Simulation summary

HISS predicts that a •C≡C3 dangling-bond defect centered on a top-layer Si site near the SiO2/4H-SiC{0001} interface (model 4) (0.9 Å into the 4H-SiC from interface 1, the Si face, (0001), of 4H-SiC against SiO2, total charge +1, reaction: C-H + H on an anion → bare C + H2) (remark: one path at one site in one model; the reactants have a lower arrangement; the same calculation in HSE06 missed its lab check) has an activation energy of the forward reaction of 2.24 eV and a reaction energy (negative = exothermic) of 1.19 eV. RPBE predicts that a Si dangling bond (backed by two Si and one Ge, a centre of the Pb family) near the interface of SiO2/Si0.75Ge0.25(001) strained to Si (0.9 Å into the Si0.75Ge0.25 from interface 1, total charge 0, reaction: Si-H + H′2 → Si-H′ + HH′) (remark: one path at one site in one model; the same calculation in HSE06 missed its lab check) has an activation energy of the forward reaction of 2.41 eV, a backward barrier of 2.27 eV and a reaction energy (negative = exothermic) of 0.13 eV. HSE gives a Si dangling bond (backed by three Si, a model of the Pb1 centre) near the interface of SiO2 on Si(001), model 2 (1.1 Å into the Si from interface 2, total charge 0, reaction: Si-H → H in one of that atom's back bonds) (remark: one path at one site in one model; the bonds that change differ from those named; an end point may not be fully relaxed; more than one step, with one saddle converged; this method missed its lab check) an activation energy of the forward reaction of 1.92 eV and a backward barrier of 0.46 eV. HISS predicts that an O vacancy near the interface of monoclinic HfO2(001) on amorphous SiO2 (2.5 Å into the monoclinic HfO2 from interface 1, total charge +1, reaction: H in the O vacancy → the vacancy + H on a nearby anion) (remark: one path at one site in one model; not checked against measurements) has an activation energy of the forward reaction of 3.26 eV, a backward barrier of 0.98 eV and a reaction energy (negative = exothermic) of 2.28 eV. r²SCAN predicts that a twofold-coordinated N with a dangling bond (bonded to two Si) near the Si4O5N2/Si(001) interface (3.7 Å into the amorphous Si4O5N2 from interface 2, total charge 0, reaction: N-H + H′2 → N-H′ + HH′) (remark: one path at one site in one model; not checked against measurements) has an activation energy of the forward reaction of 3.28 eV, a backward barrier of 3.14 eV and a reaction energy (negative = exothermic) of 0.14 eV. HSE predicts that an O vacancy near the interface of amorphous SiO2 on amorphous InGaZnO4 (model 2) (5.4 Å into the amorphous SiO2 from interface 1, total charge 0, reaction: Si-Si + H2S → Si-SH + H-Si) (remark: one path at one site in one model; an end point may not be fully relaxed; not checked against measurements) has an activation energy of the forward reaction of 2.17 eV, a backward barrier of 1.79 eV and a reaction energy (negative = exothermic) of 0.37 eV. r²SCAN gives oxygen vacancy (V_O) close to the interface between amorphous Al2O3 and amorphous InGaZnO4 (2.0 Å into the amorphous Al2O3 from interface 2, total charge +1, reaction: H in the O vacancy → the vacancy + H on a nearby anion) (remark: one path at one site in one model; an end point may not be fully relaxed; not checked against measurements) an activation energy of the forward reaction of 2.79 eV, a backward barrier of 0.49 eV and a reaction energy (negative = exothermic) of 2.30 eV. HSE gives an N DB with three Ga back bonds near the Si3N4/GaN interfaces on the polar faces (1.0 Å into the GaN from interface 2, the N face, (000-1), of GaN against Si3N4, total charge 0, reaction: among the atoms of N• + H2, a step that breaks N-Si and forms N-H and Si-N) (remark: one path at one site in one model; a more direct path may be much lower; the dangling bond's spin starts on another atom; not checked against measurements) an activation energy of the forward reaction of 1.04 eV. HISS predicts that a Si dangling bond (backed by three Si, a centre of the Pb family) near the interface of (001) silicon with a Si2N2O overlayer (0.8 Å into the Si from interface 1, total charge 0, reaction: Si-H → H in one of that atom's back bonds) (remark: one path at one site in one model; the same calculation in HSE06 missed its lab check) has an activation energy of the forward reaction of 1.90 eV. HISS predicts that an O vacancy near the interface of amorphous Al2O3 on bixbyite In2O3(001) (0.1 Å into the bixbyite In2O3 from interface 2, total charge +1, reaction: H in the O vacancy → the vacancy + H on a nearby anion) (remark: one path at one site in one model; may include a change elsewhere in the stack; not checked against measurements) has an activation energy of the forward reaction of 1.67 eV, a backward barrier of 2.13 eV and a reaction energy (negative = exothermic) of -0.46 eV. HISS gives oxygen vacancy (V_O) close to the interface between amorphous Al2O3 and amorphous In3GaZn2O8 (1.7 Å into the amorphous In3GaZn2O8 from interface 2, total charge 0, reaction: the O vacancy + H2 → 2 H on its cations) (remark: one path at one site in one model; an end point may not be fully relaxed; not checked against measurements) an activation energy of the forward reaction of 1.03 eV, a backward barrier of 1.27 eV and a reaction energy (negative = exothermic) of -0.24 eV. r²SCAN gives an O vacancy near the interface of HfO2/SiO2 on Si(001) (1.1 Å into the amorphous SiO2 from interface 1, the upper (001) face of Si against SiO2, total charge 0, reaction: Si-Si + HF → Si-F + H-Si) (remark: one path at one site in one model; may include a change elsewhere in the stack; not checked against measurements) an activation energy of the forward reaction of 0.88 eV, a backward barrier of 3.42 eV and a reaction energy (negative = exothermic) of -2.53 eV. r²SCAN predicts that oxygen vacancy (V_O) close to the interface between amorphous HfO2 and amorphous InGaZn4O7 (2.9 Å into the amorphous InGaZn4O7 from interface 2, total charge 0, reaction: the O vacancy + H2 → 2 H on its cations) (remark: one path at one site in one model; the reactants have a lower arrangement; not checked against measurements) has an activation energy of the forward reaction of 0.43 eV and a reaction energy (negative = exothermic) of -1.00 eV.